rhombohedral LiBa3SrB3N6 [R-3m] was studied in PET-OMAD-S (machine-learned potential), where its bulk modulus equals 68 GPa. tetragonal WMo2Co2 [I4mm] was studied in EAM (force field), where its bulk modulus equals 210 GPa. Within optB88-vdW, cubic InGa3Se4 [Pm-3m] is found to have a bulk modulus of 54 GPa. tetragonal MnNb5Ge2 [P-4m2] was studied in PET-OMat-S (machine-learned potential), where its bulk modulus equals 164 GPa. orthorhombic Ca2CdO3 [Immm] was studied in PBEsol, where its bulk modulus equals 123 GPa. Within MACE-MPA-0 (machine-learned potential), monoclinic CoPt4Cu7 [P2/m] is found to have a bulk modulus of 174 GPa. SrCaRh2Ge2 [P4mm] was studied in HSE06, where its bulk modulus equals 41 GPa. VRu3Ge2 [P4/mmm] was studied in PBEsol, where its bulk modulus equals 244 GPa. Within PET-OMat-S (machine-learned potential), hexagonal Co3Ni2Ag [P-6m2] is found to have a bulk modulus of 167 GPa. Within MACE-MPA-0+D3(BJ) (machine-learned potential), monoclinic Sr2Zr3O8 [C2/m] is found to have a bulk modulus of 102 GPa. Within MACE-MPA-0 (machine-learned potential), rhombohedral KAlC2O6 [R-3] is found to have a bulk modulus of 57 GPa. tetragonal TlAlPo2 [I4/mcm] was studied in PET-MAD-S 1.6 (machine-learned potential), where its bulk modulus equals 23 GPa. monoclinic WNi4 [C2/m] was studied in r²SCAN, where its bulk modulus equals 220 GPa. monoclinic PtNiGa [C2/m] was studied in MACE-MPA-0 (machine-learned potential), where its bulk modulus equals 179 GPa. Within rVV10, monoclinic Bi3SbS2Se4 [Pm] is found to have a bulk modulus of 38 GPa. Within SevenNet-l3i5 (machine-learned potential), Zr4Ni8AlGaSb2 [C2/m] is found to have a bulk modulus of 147 GPa. orthorhombic Li4CaSc3 [Cmmm] was studied in PET-OMAD-S (machine-learned potential), where its bulk modulus equals 29 GPa. Fe7Co5PdNi [P4mm] was studied in r²SCAN, where its bulk modulus equals 191 GPa. monoclinic Ir2SnPb7 [Cm] was studied in PET-MAD-S 1.6 (machine-learned potential), where its bulk modulus equals 47 GPa. orthorhombic MnFe7 [Cmmm] was studied in MEAM (force field), where its bulk modulus equals 169 GPa. Ca3Hf2TaN6 [C2/m] was studied in PBEsol, where its bulk modulus equals 191 GPa. Within PET-OMat-S (machine-learned potential), rhombohedral MgSc4PtCu2 [R-3m] is found to have a bulk modulus of 80 GPa. rhombohedral Ti2PdN [R-3m] was studied in PBEsol, where its bulk modulus equals 203 GPa. orthorhombic HfSc2PdCu2Zn3 [Amm2] was studied in SevenNet-0 (machine-learned potential), where its bulk modulus equals 104 GPa.